Calculations on HoI2Br (C2/m) with r²SCAN+rVV10 shifted to the HSE06 gap (remark: 4f levels left out) yield a direct absorption edge (α = 1 μm⁻¹) of 4.13 eV, a computed onset–gap separation (E$_{onset}$ − E$_{gap}$) of 0.43 eV, a direct absorption edge (α = 10 μm⁻¹) of 4.36 eV, a direct absorption coefficient at 589 nm of 0.00 per μm and a η$_{max}$ of an ideal 0.5 μm thick solar cell (direct transitions only) of 0.0 %.
Calculations on MnZn3Ga (C2/c) with r²SCAN yield a ΔH$_f$ of 0.0 eV per atom.
Calculations on U$_2$LaCs$_3$O$_9$ (P$\bar{3}$m1) with r²SCAN yield a cell volume per atom of 18 Å³/atom.
With r²SCAN+rVV10, we obtain for C$_{30}$H$_{26}$Co$_3$O$_{16}$ (P$\bar{1}$) a T$_{ord}$ (mean field) of 98 K, a T$_{CW}$ of -54 K and a width of the magnon spectrum of 23 meV.
With r²SCAN, we obtain for ZrCu$_2$Ca$_2$S$_5$ (C2/m) a VB1–VB2 splitting of 0.07 eV.
Calculations on In$_4$Rh$_5$Mo (P4/mmm) with r²SCAN yield an optical dielectric constant (real part, 633 nm) of -1.6 and an Im(ε) at 633 nm of 20.
Calculations on SrN$_2$H$_6$Cl$_2$ (C2/m) with r²SCAN+rVV10 yield an average Bader charge of Sr of 1.64 e, an average Bader charge of N of -1.22 e, an average Bader charge of H of 0.41 e and an average Bader charge of Cl of -0.81 e.
With HSE, we obtain for cubic spinel In$_2$ZnO$_4$ a computed band gap of 3.0 eV.
With r²SCAN+rVV10, we obtain for BiSnZnSb (R3m) a colour parameter L* of 70, an a* of 0.00, a b* value of -7 and a metric chroma C*$_{ab}$ of 7.
With r²SCAN, we obtain for Cu$_3$Ba$_2$O$_4$Br$_2$ (I4/mmm) a spontaneous magnetization of 0.049 T and a spin polarisation P(E$_F$) of 50 %.
With r²SCAN+rVV10, we obtain for Ir$_3$NiSb$_{12}$ (R$\bar{3}$) a Sb 5p electron count per atom (filled states) of 3.3 and an occupied Sb 5p band centre relative to E$_F$ of -3.95 eV.
With r²SCAN, we obtain for BiCu$_2$Pd$_5$Sr$_2$ (P4/mbm) a nearest-neighbour Pd–Cu distance of 2.56 Å, a nearest-neighbour Sr–Cu distance of 2.84 Å and a nearest-neighbour Pd–Bi distance of 2.96 Å.
With r²SCAN, we obtain for RbPb2F5 (Immm) a Rb 4p electron count per atom (filled states) of 6.0, a VBM-referenced center of mass of the occupied Rb 4p partial DOS of -8.93 eV, a Pb 6s electron count per atom (filled states) of 1.9, a VBM-referenced center of mass of the occupied Pb 6s partial DOS of -4.66 eV, a Pb 6p electron count per atom (filled states) of 0.7 and a VBM-referenced center of mass of the occupied Pb 6p partial DOS of -3.37 eV.
Calculations on MnSeF (P3m1) with r²SCAN+rVV10 yield a d ln M/d ln V of 0.12 and a bulk modulus B of 29.6 GPa.
With r²SCAN+rVV10, we obtain for SiSb$_2$ (Pbam) a c-axis electron effective mass of 0.35 m0, an electron effective mass along a of 0.39 m0 and a conduction-band effective mass along b of 0.43 m0.
Calculations on Ga$_4$ZnBa$_2$Ge$_3$ (P$\bar{4}$m2) with r²SCAN yield a ⟨V$_{Bader}$⟩(Ba) of 26.1 Å3, a ⟨V$_{Bader}$⟩(Zn) of 19.5 Å3, a ⟨V$_{Bader}$⟩(Ga) of 20.2 Å3 and a ⟨V$_{Bader}$⟩(Ge) of 24.6 Å3.